First-principles data

Calculations on gaseous Te(SiMe3)2 (name: bis(trimethylsilyl)tellurium) with ωB97M-V//ωB97X-D3(BJ) yield a Te(5p) character of the hole left by vertical ionisation of 90 %, a C(2p) character of the hole left by vertical ionisation of 5 % and a √⟨r²⟩ of the orbital emptied upon vertical ionization of 1.8 Å. With ωB97M-V//ωB97X-D3(BJ), we obtain for gaseous Te(iPr)Cl (name: chloro(isopropyl)tellurium) a Te(5p) character of the hole left by vertical ionisation of 86 %, a Cl(3p) character of the hole left by vertical ionisation of 11 % and a √⟨r²⟩ of the orbital emptied upon vertical ionization of 1.7 Å.